First-principles data

compound & symmetry & case & functional & remark & result \\
\hline
alpha-Si$_3$N$_4$ & P31c, no. 159 & Cr$_\text{Si}$, 6c site, 4-fold coordinated by nitrogen, average site–N distance 1.74 Å & DD-RSH-CAM & this method missed its lab check on levels & emission width at 300 K (electron capture at charge 0) 0.81 eV \\
H atom transfer from adsorbed CH$_3$CH to the Si-terminated C54-TiSi$_2$(111) surface, leaving CH$_3$C* & - & - & harmonic transition-state theory on RPBE//rev-vdW-DF2 & - & log10 of the forward rate constant in s⁻¹ (200 °C) 7.7; log10 of the forward rate constant in s⁻¹ (300 °C) 8.7; log10 of the forward rate constant in s⁻¹ (400 °C) 9.4; log10 of the backward rate constant in s⁻¹ (300 °C, per site at unit coverages) 9.7 \\
P42/nmc tetragonal ZrO$_2$ containing 3.12% calcium and 3.12% molybdenum on the metal sites & - & zero stress, one Zr$_{30}$CaMoO$_{64}$ special quasirandom structure (SQS) & r²SCAN+rVV10 & not checked against measurements & shortest edge of the pseudocubic cell 5.089 Å; middle edge of the pseudocubic cell 5.098 Å; longest edge of the pseudocubic cell 5.202 Å \\
an O vacancy near the interface of amorphous HfO2 on amorphous InGaZnO4 & - & 0.5 Å into the amorphous InGaZnO4 from interface 2, total charge +1, reaction: H in the O vacancy → the vacancy + H on a nearby anion & r²SCAN + harmonic transition-state theory & one path at one site in one model; the products have a lower arrangement; only H's modes are counted; no tunnelling; not checked against measurements & kinetic isotope effect on the reverse rate, hydrogen over deuterium (at 125 °C) 4.0; kinetic isotope effect on the reverse rate, hydrogen over deuterium (at 400 °C) 2.4 \\